Computed values

When a surface Ge atom (bonded to 3 Ge, and to S of the adsorbate; 0.5 Å below the adsorbate-free surface's top heavy atom) beside the adsorbed product of the step H2S → SH* + H* (H2S dissociates at a bond to H) on clean Ge(100)-p(2×2) surface with asymmetric dimers (surface coverage 0.78 nm⁻²) is calculated with PBEsol ΔSCF on r2SCAN+rVV10 geometries (remark: its lab check passed, but had no case like this; a 3p hole stands in for the 3d one; the product may have lower forms), the Ge 3d5/2 binding energy (referenced to the vacuum level of the adsorbate-free surface, calibrated to one measured line) is 34.02 eV and the XPS chemical shift of Ge 3d5/2 from the substrate component is 0.20 eV.